Simulation summary

compound; system; functional; remark; Al 2p3/2 chemical shift referenced to the substrate's own Al 2p3/2 line [eV]; Al 2p3/2 XPS shift due to initial-state effects, measured from the substrate's own peak [eV]; final-state (screening) contribution to the Al 2p3/2 binding energy shift from the substrate line [eV]
clean (0001) face of Al2O3 in the alpha phase; "surface Al atom (bonded to H and 3 O; 0.7 Å above the adsorbate-free surface's top heavy atom) beside reacted SiH2I2 (split into SiH (on O), H (on Al) and 2 × I (on Al)), surface coverage 0.73 nm⁻²"; r2SCAN ΔSCF on r2SCAN+rVV10 geometries; "its lab check passed, but had no case like this; other products may be lower"; -0.97; -1.34; 0.37